DFT results

Formula & Functional & Remark & Adsorption energy referenced to the isolated gas-phase atom (negative if bound) [eV] \\
\hline
isolated Ru adatom on Cu(111) with 25% Zn in the top layer & DFT-PBEsol & the same calculation in r2SCAN+rVV10 missed its lab check on metal adatoms; the added element's arrangement is assumed & -4.234 \\